DFT results

formula; space group; case; functional; result
NiMoN2 (nickel molybdenum nitride); P63/mmc, #194; compare: mixture; PBEsol against the same mixture relaxed again; ΔE vs. competing-phase mixture (PBEsol) 80 meV per atom
Ba4Re6O19 (barium rhenium oxide); I23, #197; -; r2SCAN, quasi-harmonic to first order; "mean linear thermal expansion coefficient at 300 K from r2SCAN 5.2 ×10⁻⁶ K⁻¹; r2SCAN average linear TEC in the range 300–1000 K 6.2 ×10⁻⁶ K⁻¹; Grüneisen γ (300 K, r²SCAN) 0.93; (∂P/∂T)_V at 300 K (r2SCAN) 2.09 MPa/K"